First-principles data

[r²SCAN] In4GaB2P7 [Imm2]: E_onset (α = 10 μm⁻¹) = 2.354 eV, R(589 nm) = 34.26 %, RI at 589 nm = 3.797, imaginary part of the refractive index at 589 nm = 0.306, RI at 193 nm = 1.480, imaginary part of the refractive index at 193 nm = 2.756
[AK13] Na2ZnSnS4 [I-42m]: E_onset (α = 10 μm⁻¹) = 4.033 eV, R(589 nm) = 11.87 %, RI at 589 nm = 2.051, imaginary part of the refractive index at 589 nm = 0.000, RI at 193 nm = 2.094, imaginary part of the refractive index at 193 nm = 1.207